DFT results

compound  space group  functional  result
CuInHfS4  Imma  HSE06 with spin–orbit coupling  intrinsic charge-carrier density (n_i, 900 K) 3.4e+16 cm^-3
BaCaSn  Pnma  HSE06 with spin–orbit coupling  intrinsic charge-carrier density (n_i, 300 K) 2.8e+14 cm^-3; intrinsic charge-carrier density (n_i, 600 K) 2.2e+17 cm^-3; intrinsic charge-carrier density (n_i, 900 K) 3.1e+18 cm^-3